Calculated properties

monoclinic In$_4$Se$_3$S$_2$ (C2/m, monoclinic) was studied in DFT (PBEsol), where its density of states within about 0.2 eV of the Fermi level equals 0.248 states/eV per atom, its shear modulus (Hill average) equals 24.99 GPa, its Young's modulus (Hill average) equals 63.69 GPa, its Poisson's ratio (Hill average) equals 0.274, its longitudinal speed of sound in a polycrystal equals 3.724 km/s and its transverse speed of sound in a polycrystal equals 2.078 km/s.